{"compound": "V_O near the orthorhombic Hf0.5Zr0.5O2(100)/amorphous SiO2 interface", "system": "3.3 Å deep in the a-SiO2 layer measured from interface 2, bonded to 2 Si", "method": "DFT-HSE06", "remark": "one site in one model; a metastable level; this method missed its lab check", "E_t − E_v (+1/0), a-SiO2 [eV]": 1.33, "(+1/0) charge transition level below the CBM of amorphous SiO2 [eV]": 6.14}
{"compound": "the gas-phase dissociative ionization e⁻ + TiCp(NH2) → Ti(NH2) + Cp⁺ + 2 e⁻", "method": "r2SCAN-D4//ωB97X-D3(BJ)", "remark": "not checked against measurements", "thermodynamic threshold energy at 0 K [eV]": 12.44}
{"compound": "an adlayer of RuCp on Al-terminated RuAl(100)", "system": "1.07 nm² cell", "method": "rev-vdW-DF2", "remark": "at best metastable in rev-vdW-DF2; a forced packing, past saturation", "electron work function at a surface coverage of 4.7 nm⁻² [eV]": 4.07, "q_Bader per adsorbate (average, 4.7 nm⁻²) [e]": -1.31}
{"compound": "a 5-atom Ir cluster on Si(111), with one CH3 on each top Si atom", "system": "lowest form found, unreacted with the surface", "method": "r2SCAN+rVV10", "remark": "this method missed its lab check; may include a change of the surface itself; an atom lies within the surface; includes the cost of raising sunken adatoms to the surface; rests on an intact structure that is metastable against reacting with the surface", "−E_form per atom of the adsorbed cluster, relative to isolated adatoms (positive = stable) [eV]": 0.20, "energy to remove one atom from the cluster as an isolated adatom [eV]": 1.20}
{"compound": "interstitial H in non-crystalline In-Zn oxide of metal ratio In:Zn = 1:5", "system": "sample-averaged value", "method": "DD-PBE0 + transition-state theory with r2SCAN prefactors", "remark": "a learned potential made the glass; the activation energy is too high, to judge by measurements", "log10(D [cm²/s]) (q = +1, T = 100 °C)": -16.8, "log10(D [cm²/s]) (q = +1, T = 200 °C)": -13.5, "log10(D [cm²/s]) (q = +1, T = 300 °C)": -11.5, "log10(D [cm²/s]) (q = +1, T = 400 °C)": -10.0}
{"compound": "bixbyite In2O3", "space_group": "No. 206", "system": "defect pair of an In monovacancy and the H interstitial (V_In–H_i), charge -1, spin 1/2, on the In site with 6 O at a mean 2.19 Å, about C1 symmetry, nucleus: In with 6 O at 2.06 to 2.29 Å, 2.29 Å from the atom with the most spin", "method": "PBEsol on HSE06 geometries", "remark": "this charge is never the stable one; the sign means little, as η is near 1", "e²Qq/h of ¹¹⁵In [MHz]": 171}
{"compound": "free-electron attachment to vapor-phase GaH3(OH2) releasing one hydrogen atom and leaving GaH2(OH2)⁻ as a loosely bound adduct of its fragments", "method": "PBE0-D3(BJ)//ωB97X-D3(BJ)", "remark": "not checked against measurements", "thermodynamic threshold energy at 0 K [eV]": 2.06}
{"compound": "In interstitial in a-Ti37Al27C36", "system": "geometry-optimized from the largest cavities, site average", "method": "DFT-r2SCAN", "remark": "a learned potential made the glass", "μ(In) at the saddle point, lowest-barrier hop [Bohr magnetons]": 0.0, "closest-atom distance from In at the transition state of the lowest-barrier diffusion hop [Å]": 2.53}
{"compound": "the aqueous reaction HCl + Zn(OH)(OIn(OH)2(H2O))(H2O)2 → InCl(OH)2(H2O) + Zn(OH)2(H2O)2", "system": "undissociated molecules at 1 mol/L in pure water, no explicit solvent", "method": "PBE0-D3(BJ)/SMD//B3LYP-D4", "remark": "checked against only a few measurements", "G(products) − G(reactants) at 25 °C [kJ/mol]": -28.6}
{"compound": "[Ga(CH3N5)(OH)2(H2O)3]+ in water", "system": "octahedral, singlet, ligand bound by 1 ring N, protonated at ring N; ligand, in any protonation state: 5-aminotetrazolate", "method": "ωB97M-V/SMD//B3LYP-D4 with no outer waters", "net atomic charge of gallium from intrinsic atomic orbitals [e]": 1.28, "intrinsic atomic orbital charge on the 5-aminotetrazolate ligand [e]": 0.25, "mean partial charge per coordinated hydroxide in the intrinsic atomic orbital basis [e]": -0.55, "mean IAO charge of the aqua ligands [e]": 0.19, "highest IAO charge on any H atom [e]": 0.439}
{"compound": "additional O atom in a-Ti35Si22N43", "system": "in one cell, at the highest saddle of the easiest endless path, with nearby atoms Si 1.70, Ti 1.98, Ti 2.09 Å away, without zero-point energy", "method": "RPBE on rescaled r2SCAN geometries", "remark": "not checked against measurements; for H in metallic glasses such barriers are mostly above the measured ones; a learned potential made the glass", "per-atom activation energy of the permeation coefficient with spin-triplet O2 gas as the reference [eV]": -1.87}
{"compound": "cubic Ir", "space_group": "No. 225", "system": "substitutional Ca dopant (Ca_Ir)", "method": "LAK + defect scattering theory", "remark": "spin-orbit coupling would change it", "residual resistivity per atomic percent in the dilute limit [μΩ cm per at.%]": 4.11}
{"compound": "a-InGaZnO4", "system": "O atom (bonded to 1 In, 1 Ga and 1 Zn; 2.95 Å from the defect) at an O vacancy holding one H (charge -1; as H on metal; the missing O was bonded to 2 Ga and 1 Zn; nearest metals Ga at 1.9 Å, Zn at 2.1 Å, Ga at 2.7 Å, Ga at 3.1 Å and Zn at 3.4 Å)", "method": "DFT-r2SCAN", "remark": "not checked against measurements; a learned potential made the glass; it may ionize in a larger cell; metals trap two of the electrons, and in HSE06 such forms are almost never as stable as charge +1; without the cell's charged background, about 0.2 eV higher per unit of positive charge; with the core hole its sign may differ", "initial-state chemical shift of the O 1s binding energy from its mean in the defect-free film [eV]": -0.40, "ΔE_B(O 1s, initial state) with respect to the same site in the defect-free cell [eV]": -0.11}
{"compound": "gaseous TaI4", "system": "name: tantalum tetraiodide", "method": "binary-encounter-Bethe (BEB) theory on Hartree-Fock orbitals with an ωB97M-V threshold", "remark": "not checked against measurements; its ionization threshold is unsure; Hartree-Fock's electronic state may differ from DFT's", "Maxwellian electron-impact ionization rate coefficient at T_e = 2 eV [m³/s]": 1.3e-15, "Maxwellian electron-impact ionization rate coefficient at T_e = 3 eV [m³/s]": 9e-15, "Maxwellian electron-impact ionization rate coefficient at T_e = 5 eV [m³/s]": 5e-14, "Maxwellian electron-impact ionization rate coefficient at T_e = 10 eV [m³/s]": 2.2e-13}
{"compound": "the first intermediate in the aqueous cleavage of the Si-As bond of SiH2(OH)-AsH2 (a cluster model of arsenic-doped silicon) by OH⁻", "system": "3 further explicit waters, etchant at 1 mol/L, associative path; at this point: adduct", "method": "B3LYP-D4/C-PCM", "Si(central)–As(leaving) bond length [Å]": 2.674}
{"compound": "B19 MoRh", "space_group": "Pmma", "method": "RPBE", "remark": "not checked against measurements; the lattice has imaginary phonons at 295 K in one or more functionals", "ballistic conductance per unit area across the (001) plane [×10¹⁵ S/m²]": 0.927, "ballistic conductance per unit area across the (100) plane [×10¹⁵ S/m²]": 1.06, "ballistic conductance per unit area across the (010) plane [×10¹⁵ S/m²]": 1.24, "ballistic conductance per unit area across the (110) plane [×10¹⁵ S/m²]": 1.26, "ballistic conductance per unit area across the (101) plane [×10¹⁵ S/m²]": 1.07, "ballistic conductance per unit area across the (011) plane [×10¹⁵ S/m²]": 1.20}
{"compound": "Rh(111) with 1.0 F per nm² on its terrace", "system": "etch step *Rh + *F → RhF(g) (the Rh is an adatom, and takes F from the terrace), 0.99 nm² cell", "method": "transition-state theory on r2SCAN+rVV10", "remark": "not checked against measurements; r2SCAN+rVV10's magnetism here may be an artefact; the products lie above the transition state; the saddle may be that of another motion", "base-10 logarithm of the rate constant over the barrier, in s⁻¹, at 25 °C": 10.1, "base-10 logarithm of the rate constant over the barrier, in s⁻¹, at 250 °C": 11.3, "base-10 logarithm of the rate constant over the barrier, in s⁻¹, at 600 °C": 11.9}
{"compound": "ZnO", "system": "Mo-on-Zn substitution (Mo_Zn), +4 charge state, 1 × 10²⁰ defects per cm³, excluding phonon scattering by free carriers", "method": "r2SCAN + T-matrix and Boltzmann transport", "remark": "this method missed its lab check on dopants that give free carriers; the defect's scattering is probably a little low; the change in the bonds probably reaches beyond the atoms calculated; the longest shear waves are probably too slow; rough, as a distortion around the defect is nearly unstable", "mean phonon-defect scattering rate τ⁻¹ at 0.5 THz from the force-constant perturbation V_K alone [ns⁻¹]": 0.76, "mean phonon-defect scattering rate τ⁻¹ at 1 THz from the force-constant perturbation V_K alone [ns⁻¹]": 7.4}
{"compound": "Mn on the Sc sublattice at the Σ5 (310)[001] symmetric tilt GB of Cu3Au-type Al3Sc", "system": "substitutional at the most compressed Sc site, one solute per 1.06 nm²", "method": "DFT-r2SCAN", "remark": "not checked against measurements", "solute binding energy relative to a substitutional site in bulk Al3Sc, negative if bound [eV]": -0.03}
{"compound": "gas-phase reaction Hf(NMe2)3(OSiH3) → Hf(NMe2)3 + OSiH3", "method": "CCSD(T)//PBE0-D3(BJ)", "remark": "not checked against measurements", "bond dissociation enthalpy at 298 K [kJ/mol]": 600.0}
{"compound": "interstitial H in non-crystalline Ga-Zn oxide of metal ratio Ga:Zn = 5:1", "system": "Δμ = 0 relative to ½H2, E_F = CBM, sample 1 with 174 atoms", "method": "DFT-HSE06", "remark": "a learned potential made the glass; not checked against measurements", "formation energy E^f[X^q] of the lowest-energy site, q = +1 [eV]": -0.57, "formation energy of the charge -1 defect at its most stable site, with only hydrides counted in the -1 state [eV]": 0.32}
{"compound": "a 3-atom Pd cluster on TiN(111), with a full layer of NH in the places of the next N", "system": "lowest form found, unreacted with the surface", "method": "RPBE", "remark": "the same calculation in r2SCAN+rVV10 missed its lab check; a lower flat form between the capping groups may have been missed; an idealized termination", "−E_form per atom of the adsorbed cluster, relative to isolated adatoms (positive = stable) [eV]": 0.81, "energy to remove one atom from the cluster as an isolated adatom [eV]": 1.71, "cohesive energy per atom of the adsorbed cluster, including its bonding to the surface, vs. free atoms (positive = bound) [eV]": 1.33}
{"compound": "bare W(110)", "system": "reaction [C5H7O2]* + Mo(C6H6)2 → [C5H7O2]Mo(C6H6)* + C6H6 at a full inhibitor layer of acetylacetone (enol) (bound by Hacac → C5H7O2* + ½ H2; 2.7 per nm²), 1.48 nm² cell, gas at 10 Pa", "method": "transition-state theory on r2SCAN+rVV10", "remark": "not checked against measurements; from a constrained structure, not a true saddle; with estimated vibrations", "Arrhenius activation energy referenced to the adsorbed state at 250 °C [eV]": 1.99, "log10 of the forward prefactor in s⁻¹ at 250 °C, with the adsorbed state as the initial state": 11.0, "log10 of the rate constant from the adsorbed state in s⁻¹ at 250 °C": -8.1}
{"compound": "gas-phase reaction MoO2F2 + SiH4 → MoO2HF + SiH3F", "method": "CCSD(T)//PBE0-D3(BJ)", "remark": "not checked against measurements", "ΔH_298K for the reaction [kJ/mol]": -5.9}